Q: What does r²SCAN give for the 12 O atoms (those within 4 Å of the defect) at interstitial H (charge -1; as H on metal; nearest metals Zn at 1.8 Å, In at 1.9 Å, In at 2.9 Å, In at 3.3 Å and In at 3.4 Å) in amorphous mixed oxide of indium, gallium and zinc in the atomic proportions 10:1:1 (remark: not checked against measurements; a learned potential made the glass; the structure isn't a minimum in HSE06; usually not the lowest form at this charge; without the cell's charged background, about 0.2 eV higher per unit of positive charge)?
A: The initial-state contribution to the mean oxygen 1s binding-energy shift from the same atoms in the absence of the defect is -0.12 eV.